Computed values

W₂AlC (P6₃/mmc, no. 194)
functional: TM
density of states within about 0.2 eV of the Fermi level: 0.680 states/eV per atom

MgAl₂Te₄ (I4̄, no. 82)
functional: GGA-PBEsol
elastic Debye temperature: 195.5 K

PbSnS₃ (C2/m, no. 12)
functional: AM05
formation energy: -0.30 eV/atom

Ca₂SeH₂ (I4/mmm, no. 139)
functional: r²SCAN
remark: without LO-TO splitting
highest zone-center phonon frequency: 1044 cm-1

Mg2ScZrAu2Ag2 (P-4m2)
functional: rSCAN
remark: doubtful: it includes the strain energy of another functional's geometry
formation energy: -0.48 eV/atom

V3CN2 (Immm)
functional: GGA-PBEsol
bulk modulus: 332 GPa

Ni₂AuAg₃ (P4/mmm, no. 123)
functional: HSE
remark: doubtful
volume: 16.0 Å³/atom

BeZn7S5Se3 (P3m1)
functional: r²SCAN
mean electron effective mass: 0.19 m_e

CsKAsH (P3m1)
functional: B1WC
remark: without LO-TO splitting
highest zone-center phonon frequency: 1940 cm-1

In₃GaP₃Sb (R3m, no. 160), -1.5% uniaxial strain along [1-100]
functional: r²SCAN
mean transverse strain: 0.396 %

lutetium hafnate pyrochlore
functional: GGA-PBEsol
volume: 12.5 Å³/atom

Ruddlesden-Popper Ba2SnO4 (I4/mmm)
functional: HSE06+BSE
refractive index at 589 nm with excitons: 2.086

ZrHfSe₄ (P2/m, no. 10)
functional: r2SCAN+rVV10
lattice constant a: 6.195 Å
lattice constant b: 3.769 Å
lattice constant c: 6.530 Å
density: 6.377 g/cm³
mean distance to the nearest neighbour: 2.673 Å
mean distance from Hf to its 6 nearest neighbours: 2.670 Å

Cu2Si (R-3m)
functional: HSE
elastic constant C33: 217.2 GPa
elastic constant C44: 44.46 GPa
Poisson's ratio (Hill average): 0.366
longitudinal speed of sound in a polycrystal: 5.088 km/s
transverse speed of sound in a polycrystal: 2.340 km/s
elastic Debye temperature: 331.6 K

NaAgPo (P4/nmm, no. 129)
functional: r²SCAN
formation energy: -0.51 eV/atom

Cd₂SeTe (P4/mmm, no. 123)
functional: MS2
calculated band gap: 0.00 eV

Al₄P₃As (P4̄m2, no. 115), +1% biaxial strain in the (001) plane
functional: LDA (VWN)
calculated smallest direct gap: 1.322 eV

BaPdZn₂Si (I4mm, no. 107), +4.5% shear strain between [110] and [001]
functional: SevenNet-l3i5 (machine-learned potential)
remark: without LO-TO splitting
highest zone-center phonon frequency: 233 cm-1

In₂GaAlN₄ (P4̄2m, no. 111), -3% biaxial strain in the (001) plane
functional: HSE12s
calculated band gap: 2.08 eV

RbInBr₆ (P1, no. 1)
functional: GGA-PBEsol
formation energy: -1.03 eV/atom

Pb4SeTe3 (Cmmm)
functional: r²SCAN
volume: 33.5 Å³/atom

Cu₂GeS₂Te (Imm2, no. 44), +2% uniaxial strain along [010]
functional: HSE12s
calculated smallest direct gap: 1.367 eV

BaSrCrTaO₆ (F4̄3m, no. 216), at 6 GPa
functional: r²SCAN
remark: not the ground state
lowest optical phonon at the zone centre (negative if imaginary): 83.81 cm⁻¹

Rb₂InScS₄ (P2/m, no. 10)
functional: GGA-PBEsol
lowest optical phonon at the zone centre (negative if imaginary): 60.23 cm⁻¹
mean electronic relative permittivity: 5.929
long-wavelength refractive index (mean over directions): 2.435

H₂GaCl₅ (P1, no. 1)
functional: rVV10
bulk modulus: 9 GPa

LaSc₃InN₅ (Imm2, no. 44), on the lattice of YSc3InN5
functional: GGA-PBEsol
remark: doubtful: the gap is so narrow that the bands may be crossed or inverted
calculated smallest direct gap: 0.052 eV

Cu₂ZnSiS₂Te₂ (C2, no. 5), +1.5% biaxial strain in the (001) plane
functional: HSE
remark: without LO-TO splitting
highest zone-center phonon frequency: 470 cm-1

WB2 (R-3m)
functional: PET-OMat-S (machine-learned potential)
formation energy: -0.32 eV/atom

Mn₂Ge (P6₃/mmc, no. 194)
functional: HSE12
net magnetic moment: 2.92 μB/atom

Te4AsP3Se2 (Cm)
functional: vdW-DF-cx
volume: 25.2 Å³/atom

Ti4Ni4In2BiSb (I-4)
functional: HSE
calculated band gap: 0.56 eV

Cu3VS3Se (R3m), -0.75% uniaxial strain along [11-20]
functional: GGA-PBEsol
volume: 19.2 Å³/atom